formula; space group; system; theory; remark; result
InAlS2; C2/m; (110) surface, 10.1 Å film; SevenNet-0 (machine-learned potential); -; surface formation energy 0.4 J/m^2
ThPbI6; P-31c; S substituting for I, 1 in 24; DFT-PBEsol; -; ΔE_sub 1.8 eV
Fe3Pt6MnNi2; C2/m, #12; -; DFT (LDA); "not the ground state; doubtful: it includes the strain energy of another functional's geometry"; excess enthalpy over a mechanical mixture of P4/mmm FePt2Ni and P4/mmm FePt2Mn 4.305 meV/atom
PdAl3; P21/m; Si substituting for Al (3-fold site), 1 in 36; DFT-r2SCAN; -; density of electronic states g(E) within roughly 0.4 eV on either side of the Fermi level 0.259 states/eV per atom
clausthalite (PbSe); -; rhodium atom occupying a lead lattice site, 1-in-16 replacement; DFT-PBEsol; -; calculated gap between the highest occupied and lowest unoccupied levels 0.000 eV
KNiIrCl6; P312, #149; neutral native potassium interstitial, supercell of 27 atoms; DFT-PBEsol; -; "total spin magnetic moment of the cell 5 μB; largest local magnetic moment (spin contribution) 1.296 μB"
BaAuGa2; Cmcm; -; PET-MAD-S 1.6 (machine-learned potential); -; mean atomic volume 25 Å³ per atom
Ta3Mo5; I4mm, #107; vanadium atom occupying a tantalum lattice site (next to 8 Mo and 6 Ta), 1-in-12 replacement; optB88-vdW; doubtful: it includes the strain energy of another functional's geometry; ΔE_sub 0.3 eV
TiP2O6F2; P-3, #147; atomically thin sheet, 2-layer stack; rVV10; -; ionization potential (IP) 8.6 eV
In7P2Sb5; Cm; neutral In-on-Sb antisite (site 4 of 5), 42-atom cell; vdW-DF-cx; doubtful; "total spin magnetic moment of the cell 0.411 μB; largest local magnetic moment (spin contribution) 0.093 μB"
(101) Ti3Mo2Co surface; P4/mmm, #123; 11.6-Å-thick slab; optB88-vdW; -; E_vac − E_F 3.3 eV
KGaCr2O8; C2/m; N substituting for O (site 1 of 3), 1 in 24; DFT-PBEsol; -; "total spin magnetic moment of the cell 1 μB; largest local magnetic moment (spin contribution) 0.508 μB"
Li2CaGe; Fm-3m, #225; neutral germanium vacancy, supercell of 64 atoms; DFT-r2SCAN; -; "mean radial shift ⟨Δr⟩ of the defect's first neighbours (negative if inward) 0.045 angstrom; maximum change in position of a host atom 0.113 angstrom"
WGe2; -; (101) slab, approx. thickness 12 Å, As instead of the outermost Ge; DFT-HSE06; -; E_vac − E_F 4.8 eV
(11-20) Na2Ta2SeS3 surface; P3m1, #156; 5.1-Å-thick slab; HISS; doubtful: it includes the strain energy of another functional's geometry; surface formation energy 1.1 J/m^2
AsP5; Cm; sheet, 2 layers; r²SCAN+rVV10; -; effective mass of electrons 0.20 mₑ